Calculated properties

When La2YBiTe2 (space group Imm2) (uniaxially strained by +1.2% along [001]) is calculated with GGA-PBEsol, the average DOS within approximately ±0.2 eV of the Fermi level is 0.555 states/eV per atom, the total energy per atom referenced to zero strain is 0.726 meV/atom and the uniaxial stress (+ tensile, − compressive) is 0.589 GPa.